Calculated properties

the aqueous cleavage of the Si-O bond of Si(OH)F2-OSiH3 (a cluster model of SiO2) by F⁻, 6 further explicit waters, etchant at 1 mol/L, associative path by LC-ωPBE-D3(BJ)/SMD//B3LYP-D4 (remark: this method missed its lab check; in ωB97M-V/SMD it lies below a neighboring minimum, so is no barrier from that side) → Gibbs free energy change at 25 °C from the separated reactants to transition state 1 (Si-F bond-forming step) 11.2 kJ/mol, relative Gibbs energy of the third transition state (hydrogen transfer, 25 °C, separated reactants = 0) 23.6 kJ/mol, ΔG(isolated reactants → H-transfer TS4) at 25 °C 25.3 kJ/mol
the aqueous oxidation of the Si-Ge bond of SiH(OH)2-GeH3 (a cluster model of SiGe) by H2O2, 3 further explicit waters, etchant at 1 mol/L, multistep oxidation by ωB97M-V/SMD//B3LYP-D4 (remark: this method missed its lab check; in ωB97M-V/SMD it lies below a neighboring minimum, so is no barrier from that side) → Gibbs free energy of the first transition state (Si-O bond formation and H transfer) relative to the separated reactants at 25 °C 75.3 kJ/mol, ΔG‡ of TS2 (2 H transfers) measured from the separated reactants at 25 °C 71.2 kJ/mol
aqueous SiF3-OSiF3 + F⁻ reaction (Si–O cleavage, SiO2 cluster model), associative attack at 1 molar etchant, with 3 more water molecules included explicitly by ωB97M-V/C-PCM//B3LYP-D4 (remark: this method missed its lab check; no saddle was found, so a constrained structure stands in for it) → Gibbs free energy change at 25 °C from the separated reactants to transition state 1 (Si-F bond-forming step) 38.5 kJ/mol
aqueous-phase scission of the silicon–oxygen bond in SiF3-OSi(OH)F2 (a molecular model for SiO2) by the OH⁻ ion, associative attack at 1 molar etchant, with 3 more water molecules included explicitly by ωB97M-V/SMD//B3LYP-D4 (remark: this method missed its lab check; no saddle was found, so a constrained structure stands in for it) → Gibbs free energy change at 25 °C from the separated reactants to transition state 1 (Si-O bond-forming step) -41.4 kJ/mol
the aqueous cleavage of the Si-O bond of Si(OSiH3)2F-OSiH3 (a cluster model of SiO2) by H2O2 (keeping its O-O bond), 3 further explicit waters, etchant at 1 mol/L, associative path by r2SCAN-D4/SMD//B3LYP-D4 (remark: this method missed its lab check; in ωB97M-V/SMD it lies below a neighboring minimum, so is no barrier from that side) → Gibbs free energy of the first transition state (Si-O bond formation and H transfer) relative to the separated reactants at 25 °C 44.0 kJ/mol
aqueous scission of the germanium–oxygen bond in GeF3-OGe(OH)3 (a molecular model for GeO2) by HF in the presence of H3O⁺, 1 M pre-complexed etchant, +3 explicit H2O, associative route by LC-ωPBE-D3(BJ)/SMD//B3LYP-D4 (remark: this method missed its lab check; in ωB97M-V/SMD it lies below a neighboring minimum, so is no barrier from that side) → Gibbs free energy change at 25 °C from the separated reactants to transition state 1 (Ge-O bond-forming step) 29.5 kJ/mol, relative Gibbs energy of the third transition state (hydrogen transfer, 25 °C, separated reactants = 0) -39.0 kJ/mol
hydrolysis in liquid water of the Si–O linkage of a Si(CH3)2(OH)-OSiH3 cluster representing a low-dielectric-constant organosilicate, 3 additional explicit water molecules, pure water, associative mechanism by LC-ωPBE-D3(BJ)/SMD//B3LYP-D4 (remark: this method missed its lab check; in ωB97M-V/SMD it lies below a neighboring minimum, so is no barrier from that side) → free energy of activation from the separated reactants to the first transition state at 25 °C (Si–O bond formation with 2 hydrogen transfers) 117.1 kJ/mol, G_rel of the second TS (Si–O bond rupture with 2 H transfers, 25 °C, isolated reactants = 0) 126.9 kJ/mol
wet-etch step in which HF in water breaks the Si-C bond of the SiC or SiCO model cluster Si(CH2SiH3)2F-CH2SiH3, associative attack at 1 molar etchant, with 3 more water molecules included explicitly by ωB97M-V/SMD//B3LYP-D4 (remark: this method missed its lab check; in ωB97M-V/SMD it lies below a neighboring minimum, so is no barrier from that side) → free energy of activation from the separated reactants to the first transition state at 25 °C (Si–F bond formation with 2 hydrogen transfers) 58.7 kJ/mol